DFT results

crystal & symmetry & functional & result \\
\hline
cesium cadmium arsenide (CsCd$_4$As$_3$) & P4/mmm & r²SCAN+rVV10 & incompressibility 33 GPa \\
lanthanum yttrium copper sulfide (La$_2$YCuS$_5$) & Pnma & DFT-r2SCAN & slope of E$_g$ versus pressure -16.5 meV/GPa; calculated volume deformation potential of the band gap a$_V$ 1.33 eV; calculated volume deformation potential of the minimum direct band gap 1.33 eV; bulk modulus −V(∂P/∂V) 80.7 GPa \\
TiPd$_{12}$Al$_3$ intermetallic & P4/mmm & DFT-r2SCAN & interband ε$_2$ at 0.5 eV 64; interband ε$_2$ at 0.75 eV 43; interband ε$_2$ at 1 eV 28; interband ε$_2$ at 1.25 eV 31; interband ε$_2$ at 1.5 eV 37; interband ε$_2$ at 2 eV 35 \\
calcium aluminum oxide (Ca$_3$Al$_2$O$_6$) & I4/mmm & DFT-r2SCAN & electron DOS effective mass 0.80 m_0; effective DOS N$_c$ (T = 300 K) 1.8e+19 cm^-3; ΔE to next CB 1.03 eV; effective mass of holes 1.1 m_0; density of states effective mass of holes 2.2 m_0; effective density of states in the valence band at 300 K 8e+19 cm^-3 \\